1. (110) MgO/BeO superlattice in the rock-salt structure, layer thicknesses of 2 and 2 cation planes, stress-free P1 structure: HSE06 on r2SCAN+rVV10 geometries (remark: not checked against measurements; the rock-salt cell is probably only metastable) theoretical band gap Eg 6.56 eV
2. the reaction SiBr4* → SiBr3* + Br* on Mo(111): optB88-vdW//rev-vdW-DF2 (remark: the same calculation in rev-vdW-DF2 missed its lab check; it probably has a faster way to split; no saddle, as the path falls straight to the products; a reactant or product has no intact minimum; further bonds break past the saddle) maximum energy along the proposed reaction path, relative to the gas-phase reactant -3.94 eV
3. LiPt7 (space group Fm-3m), r2SCAN structure: LAK specific Sharvin conductance, (001) plane 1.37 ×10¹⁵ S/m², specific Sharvin conductance, (110) plane 1.37 ×10¹⁵ S/m², specific Sharvin conductance, (111) plane 1.29 ×10¹⁵ S/m²
4. a-SiO2 (4.1 OH/nm²), reaction O-[C4H12NSi]* + MoF6 → O-MoF5* + [C4H12NSi]F at a full inhibitor layer of bis(dimethylamino)dimethylsilane (bound by SiMe2(NMe2)2 + H* → SiC4H12N* + C2H7N; 2.1 per nm²), 1.45 nm² surface unit cell, gas-phase pressure of 10 Pa: transition-state theory on r2SCAN+rVV10 (remark: not checked against measurements; one patch of a glass that a learned potential made; the slab has a lower form; with estimated vibrations) log10 A (s⁻¹), reaction from the adsorbed state, 400 °C 10.9, log10(k/s⁻¹) from the adsorbed state at 400 °C -2.5
5. N2O adsorbed on the clean α-Al2O3(0001) surface, undissociated, 0.73 molecules/nm²: r2SCAN+rVV10 shortest bond from adsorbate O to surface Al 2.04 angstrom, largest change in N–O bond distance upon adsorption 0.023 angstrom, largest-magnitude change in N-N bond length on adsorption (signed) -0.012 angstrom
6. the reaction cyclo[CH(SiH3)CHCHCHCH]* → cyclo[CH(SiH2)CHCHCHCH]* + H* on Co/Si-terminated CoSi2(110): r2SCAN+rVV10//rev-vdW-DF2 (remark: not checked against measurements) ΔE of reaction with adsorbates at infinite separation -0.85 eV
7. N-doped 180° (100) domain wall (N on the O site) in the polar orthorhombic Pca2_1 phase of HfO2, with the tetragonal pattern reversed and the polar layers in register, charge -1, defect at (0.25, 0.25, 0.25) of the non-polar parent's cell, 4-fold O site, one defect per 51 Å² of wall, wall moving with oxygen crossing the cation plane: LDA on r2SCAN+rVV10 geometries (remark: not checked against measurements) DW migration barrier, defect-free, same wall area 0.124 eV
8. dissociative electron attachment to gas-phase SnCl3(OH) yielding SnCl2(OH)⁻ + Cl: ωB97M-V//ωB97X-D3(BJ) (remark: not checked against measurements) thermodynamic threshold (T = 0 K) -0.22 eV